Simulation summary

| crystal | case | method | remark | result |
|---|---|---|---|---|
| amorphous phase of In-Ga-Zn-O with 10:1:1 cation stoichiometry | O atom (of a hydroxyl; neighbours Zn at 2.13 Å (which has 5 O), In at 2.20 Å (6 O), In at 2.28 Å (5 O); H at 1.003 Å; 1.0 Å from the defect) at interstitial H (charge +1; as a hydroxyl; nearest metals Zn at 2.4 Å, In at 2.6 Å, Ga at 2.6 Å, In at 2.7 Å and In at 2.8 Å), 1 eV line broadening, absolute energy scale set by the measured peak of ZnO | r2SCAN with a full core hole | such values missed their lab check; a learned potential made the glass | onset of the O K-edge absorption (where the cross-section reaches 0.25 Mb) 533.34 eV; centroid of the O K-edge absorption (over 528 to 548 eV) 539.31 eV; peak energy of the O K-edge absorption (1st of 2 peaks) 535.2 eV; peak energy of the O K-edge absorption (2nd of 2 peaks) 539.0 eV |
| Zn/W co-substituted ZrO2 (monoclinic, P21/c) with cation fractions of 3.12% and 3.12%, respectively | cell and ions relaxed to zero stress, single Zr30ZnWO64 SQS cell | HSE06 | not checked against measurements | shortest edge of the pseudocubic cell 5.142 Å; middle edge of the pseudocubic cell 5.183 Å; longest edge of the pseudocubic cell 5.322 Å |